c-indium oxide, Ga_{In}-V_{In} associate, In sites: CN = 6 to O, d_avg = 2.18 Å, and CN = 6 to O, d_avg = 2.19 Å, M = 1 μB (q = -2), 0 μB (q = -3), metastable at q = -2 / DD-r2SCAN (remark: one charge is never the lowest (negative U); such values missed their lab check) / vertical photoionization energy for electron emission from charge state -3 2.35 eV
monoclinic hafnium oxide, Lu_{Hf}-Lu_{Hf} associate, total magnetization (μB): 0 for q = 0, 1 for q = -1, metastable minimum for q = -1 / DD-r2SCAN (remark: one charge is never the lowest (negative U); the host also self-traps holes; such values missed their lab check) / vertical hole photoionization energy of the defect in charge state 0 6.26 eV
monoclinic ZrO2 (space group P21/c), Y on Zr's site, net spin 2 μB at charge +1 and 1 μB at charge 0, in a metastable form at charge +1 / HSE06 (remark: the same atoms are lower as another defect; the host also self-traps holes; such energies were too low in their lab check) / vertical hole photoionization energy of the defect in charge state +1 1.47 eV
ordered Hf0.5Zr0.5O2 (space group Pc, no. 7), V_{O}-V_{Zr} associate, O position, neighbour shell 1 Hf + 2 Zr averaging 2.11 Å, spin moment 1 μB at q = +1, 0 μB at q = 0, metastable at q = +1 / HSE06 (remark: the host also self-traps holes; such energies were too low in their lab check) / vertical hole photoionization energy of the defect in charge state +1 2.37 eV
rutile (titanium dioxide), Cu_{Ti}, total spin moment of 3 μB in the 0 charge state and 2 μB in the -1 charge state / HSE06 (remark: the same atoms are lower as another defect; depends on the cell's size; the host also self-traps holes; such energies were too low in their lab check) / vertical hole photoionization energy of the defect in charge state 0 1.56 eV